Simulation summary

r²SCAN+rVV10 run on BaAgAuGeS4 (space group C2) (remark: without LO-TO splitting) finished: top zone-centre optical mode = 396 cm⁻¹
r²SCAN + spin-orbit coupling run on LaCuTeS (space group P21/c, #14), electrons (remark: The undoped crystal's own electrons and holes change the coefficient by 10 μV/K or more up to 10¹⁸ per cm³ at 600 K and up to 10¹⁹ at 900 K, and the second set's often at heavier doping and lower temperature too. Those values hang on the gap, and on giving electrons and holes the same relaxation time. r2SCAN usually makes a gap too narrow. HSE06 gives these bands a gap of 0.87 eV) finished: thermoelectric power (TEP) at 300 K with doping of 1e+18 per cubic centimetre = -428 μV/K, thermoelectric power (TEP) at 300 K with doping of 1e+19 per cubic centimetre = -236 μV/K, thermoelectric power (TEP) at 300 K with doping of 1e+20 per cubic centimetre = -86 μV/K, thermoelectric power (TEP) at 300 K with doping of 1e+21 per cubic centimetre = -22 μV/K
DFT (r2SCAN) run on cadmium selenite (space group Pnma, #62), at a temperature of 300 K finished: frequency below which phonons contribute 50% of κ_L in 100 nm grains = 67 cm⁻¹, frequency below which phonons contribute 90% of κ_L in 100 nm grains = 168 cm⁻¹
r²SCAN+U run on Ca2TaWO6 (space group R3, #146) finished: maximum phonon frequency = 808 cm⁻¹, maximum ω_LO(Γ) = 807 cm⁻¹, centroid of the phonon DOS = 327 cm⁻¹, Θ_D from the first moment of the phonon DOS = 628 K, maximum phonon gap = 77 cm⁻¹, zero-point energy (ZPE) = 60.9 meV/atom
DFT (r2SCAN) run on Ba2Zn(BO3)2 (space group C2/m, #12) (remark: without LO-TO splitting) finished: top zone-centre optical mode = 1220 cm⁻¹
r²SCAN+U run on Ba3VO5 (space group P4/ncc, #130) finished: net spin moment = 0.00 μB/atom
DFT (r2SCAN) run on Ba3CrO6 (space group Cmc21, #36) finished: wavenumber of the highest-lying longitudinal polar phonon = 931 cm⁻¹
DFT (r2SCAN) run on La3WO6(BO3) (space group P63, #173) (remark: signs depend on the cell's orientation) finished: r33^el = 0.18 pm/V, r13^el = -0.11 pm/V, r51^el = -0.11 pm/V, r41^el = 0.00 pm/V